formula & space group & system & method & density of states N(E) averaged over approximately E$_{F}$ ± 0.4 eV [states/eV per atom] \\
\hline
Pd5In6 & C2/m & neutral In vacancy (13-fold site), 33-atom cell & LDA & 0.378 \\